Calculated properties

Crystal, Case, Theory, Remark, Atomic s spin population ρs in the PAW sphere [electrons], Atomic p spin population (PAW sphere) [electrons]
amorphous InGaZnO₄ with a low mass density of 5.53 g cm⁻³, "O atom (neighbours Zn at 1.85 Å (which has 3 O), Ga at 1.91 Å (4 O), In at 2.21 Å (6 O), In at 2.41 Å (6 O); 2.69 Å from the defect) at interstitial H (charge 0; as H on metal; nearest metals Zn at 1.8 Å, Zn at 1.8 Å, Zn at 2.8 Å, Ga at 3.1 Å and Ga at 3.1 Å)", LAK on r2SCAN geometries, a learned potential made the glass; the structure isn't a minimum in HSE06; this form is never the stable one in HSE06, 0.002, 0.056